Mo→Al substitution (Mo in place of Al) at the Σ3 (111)[1-10] symmetric tilt GB in CsCl-structure IrAl, substituting on the most open Al site, one solute atom per 0.62 nm² / r2SCAN meta-GGA (remark: not checked against measurements) / impurity segregation energy with respect to a substitutional lattice site in bulk IrAl (negative if bound): -2.37 eV